{"compound": "a 5-atom Ni cluster on bare TiN(111), ending in Ti", "system": "lowest form found, unreacted with the surface", "method": "RPBE", "remark": "the same calculation in r2SCAN+rVV10 missed its lab check; the program warned about an electronic state; the slab's magnetism may be an artefact", "binding energy per atom relative to isolated adatoms (positive = bound) [eV]": 0.22, "detachment energy of one atom to an isolated adatom [eV]": 0.42}
{"compound": "adsorbed Ag 3-mer on O-modified Ru(0001) (2×2 adlayer, θ = 1/4, hcp threefold sites)", "system": "lowest-energy isomer identified, without surface reaction", "method": "RPBE", "remark": "the same calculation in r2SCAN+rVV10 missed its lab check", "binding energy per atom relative to isolated adatoms (positive = bound) [eV]": 0.07, "detachment energy of one atom to an isolated adatom [eV]": 0.20, "energy per atom above the bulk-metal reference [eV]": 0.27, "Eb/n relative to isolated gas-phase atoms (positive = bound) [eV]": 1.75}
{"compound": "Cu_4 cluster on the clean distorted cubic TaN(100) surface", "system": "lowest-energy isomer identified, without surface reaction", "method": "PBEsol", "remark": "the same calculation in r2SCAN+rVV10 missed its lab check; a soft, vacancy-free slab, unlike the real crystal", "binding energy per atom relative to isolated adatoms (positive = bound) [eV]": 0.73, "detachment energy of one atom to an isolated adatom [eV]": 1.04, "energy per atom above the bulk-metal reference [eV]": 0.95, "Eb/n relative to isolated gas-phase atoms (positive = bound) [eV]": 3.12, "fragmentation energy into adsorbed clusters of 2 and 2 atoms [eV]": 1.02}
{"compound": "Ti_5 on clean ZrN(100)", "system": "lowest-energy isomer identified, without surface reaction", "method": "PBEsol", "remark": "the same calculation in r2SCAN+rVV10 missed its lab check", "binding energy per atom relative to isolated adatoms (positive = bound) [eV]": 1.13, "detachment energy of one atom to an isolated adatom [eV]": 1.01, "energy per atom above the bulk-metal reference [eV]": 0.84, "Eb/n relative to isolated gas-phase atoms (positive = bound) [eV]": 4.98, "fragmentation energy into adsorbed clusters of 3 and 2 atoms [eV]": 2.04}
{"compound": "Sb_4 on clean AlN(10-10)", "system": "lowest-energy isomer identified, without surface reaction", "method": "HSE06+D3(BJ)//r2SCAN+rVV10", "remark": "the same calculation in r2SCAN+rVV10 missed its lab check", "binding energy per atom relative to isolated adatoms (positive = bound) [eV]": 0.97, "Eb/n relative to isolated gas-phase atoms (positive = bound) [eV]": 3.50, "fragmentation energy into adsorbed clusters of 2 and 2 atoms [eV]": 0.78}
{"compound": "Co 2-atom cluster on dimerized Si(100)-(2×1) carrying a single H on every dimer atom", "system": "most stable structure found, including reactions with the surface", "method": "rev-vdW-DF2", "remark": "the same calculation in r2SCAN+rVV10 missed its lab check; an atom lies within the surface; it reacts with the surface, and a lower structure may well be missing", "binding energy per atom relative to isolated adatoms (positive = bound) [eV]": -0.02, "energy per atom above the bulk-metal reference [eV]": 1.28, "Eb/n relative to isolated gas-phase atoms (positive = bound) [eV]": 3.89}
{"compound": "Cu cluster of 2 atoms on β-Si3N4(10-10) carrying 4.5 NH2/nm² and 4.5 NH/nm²", "system": "lowest-energy isomer identified, without surface reaction", "method": "rev-vdW-DF2", "remark": "the same calculation in r2SCAN+rVV10 missed its lab check; may include a change of the surface itself", "binding energy per atom relative to isolated adatoms (positive = bound) [eV]": 1.00, "detachment energy of one atom to an isolated adatom [eV]": 1.99, "energy per atom above the bulk-metal reference [eV]": 1.58, "Eb/n relative to isolated gas-phase atoms (positive = bound) [eV]": 2.02}
{"compound": "Ta5 cluster on Al(111)", "system": "lowest-energy isomer identified, without surface reaction", "method": "r2SCAN+rVV10", "remark": "this method missed its lab check; a larger cell may hold a lower, longer shape; rests on an intact structure that is metastable against reacting with the surface", "binding energy per atom relative to isolated adatoms (positive = bound) [eV]": 1.99, "detachment energy of one atom to an isolated adatom [eV]": 2.39, "energy per atom above the bulk-metal reference [eV]": 2.02, "Eb/n relative to isolated gas-phase atoms (positive = bound) [eV]": 6.28}
{"compound": "Ni_3 cluster on 1L-WS2", "system": "lowest-energy isomer identified, without surface reaction", "method": "r2SCAN+rVV10", "remark": "this method missed its lab check", "binding energy per atom relative to isolated adatoms (positive = bound) [eV]": 0.11, "detachment energy of one atom to an isolated adatom [eV]": 0.24, "energy per atom above the bulk-metal reference [eV]": 1.75, "Eb/n relative to isolated gas-phase atoms (positive = bound) [eV]": 3.10}
{"compound": "Mo_4 cluster on 1L-MoS2", "system": "lowest-energy isomer identified, without surface reaction", "method": "HSE06+D3(BJ)//r2SCAN+rVV10", "remark": "the same calculation in r2SCAN+rVV10 missed its lab check; rests on an intact structure that is metastable against reacting with the surface", "binding energy per atom relative to isolated adatoms (positive = bound) [eV]": 1.46, "Eb/n relative to isolated gas-phase atoms (positive = bound) [eV]": 2.93, "fragmentation energy into adsorbed clusters of 2 and 2 atoms [eV]": 3.03}
{"compound": "6-atom platinum cluster on the bare (001) face of β-Mo2N", "system": "lowest-energy isomer identified, without surface reaction", "method": "PBEsol", "remark": "the same calculation in r2SCAN+rVV10 missed its lab check", "binding energy per atom relative to isolated adatoms (positive = bound) [eV]": -0.05, "detachment energy of one atom to an isolated adatom [eV]": -0.26, "energy per atom above the bulk-metal reference [eV]": 0.04}
{"compound": "Rh_4/h-BN monolayer", "system": "lowest-energy isomer identified, without surface reaction", "method": "r2SCAN+rVV10", "remark": "this method missed its lab check", "binding energy per atom relative to isolated adatoms (positive = bound) [eV]": 1.80, "detachment energy of one atom to an isolated adatom [eV]": 3.04, "energy per atom above the bulk-metal reference [eV]": 2.98, "Eb/n relative to isolated gas-phase atoms (positive = bound) [eV]": 2.80, "fragmentation energy into adsorbed clusters of 2 and 2 atoms [eV]": 3.75}